Calculated properties

Q: What does r²SCAN+rVV10 give for a surface W atom (bonded to 10 W, and to Al of the adsorbate; level with the adsorbate-free surface's top heavy atom; one of 2 alike) beside reacted AlMe2Cl (split into C2H6Al (on W) and Cl (on W)) on bare W(110) (coverage 0.88 per nm²) (remark: other products may be lower)?
A: The smallest bond length d(W–W) is 2.67 Å, the maximum bond distance r_max(W–W) is 3.25 Å and the interatomic distance of the W-Al bond (substrate to adsorbate) is 2.67 Å.